Calculations on orthorhombic La$_5$Si in Cmmm with DFT-PBEsol (remark: without LO-TO splitting) yield a highest phonon wavenumber at q = 0 (without LO–TO splitting) of 172 1/cm.
Calculations on Bi2S2Te in C2/m (+1.5% uniaxial strain along [100]) with rVV10 (remark: doubtful: it relaxed to a cell whose proportions differ from the given one's by over 8%; without LO-TO splitting) yield a highest phonon wavenumber at q = 0 (without LO–TO splitting) of 223 1/cm.
Calculations on rhombohedral In$_5$Al$_3$As$_8$ in R3m with DFT (r2SCAN) (remark: without LO-TO splitting) yield a highest phonon wavenumber at q = 0 (without LO–TO splitting) of 374 1/cm.
With rVV10, we obtain for monoclinic PNO$_2$Cl$_6$ in C2/m (remark: without LO-TO splitting) a highest phonon wavenumber at q = 0 (without LO–TO splitting) of 2248 1/cm.